Simulation summary

- In2Sn2BiSb (P-4m2): HSEsol (remark: doubtful: it includes the strain energy of another functional's geometry) ΔE_mix vs. F-43m InSnBi and F-43m InSnSb -1.506 meV per atom
- In4Sn4BiSb3 (P-43m): HSEsol (remark: doubtful: it includes the strain energy of another functional's geometry) ΔE_mix vs. F-43m InSnBi and F-43m InSnSb -1.739 meV per atom